Calculated properties

According to r2SCAN+rVV10, YBi22MoAs8Te24 in Cm (remark: the magnetic order is undecided) has a magnetic moment per atom of 0.05 Bohr magnetons per atom.

At the r2SCAN+rVV10 level, Sc25Te36 in C2/m, No. 12 shows a magnetic moment per atom of 0.00 Bohr magnetons per atom.

According to DFT-r2SCAN, AgAsO3 in Pnn2 has a magnetic moment per atom of 0.00 Bohr magnetons per atom.

At the DFT-r2SCAN level, HfIrSi in Pnma, No. 62 shows a magnetic moment per atom of 0.00 Bohr magnetons per atom.